Calculated properties

Within r²SCAN, the (111) surface plane of Ti2Ni (No. 227) (Ni-terminated, with 3 Ti beneath) is found to have a work function φ of 3.8 eV.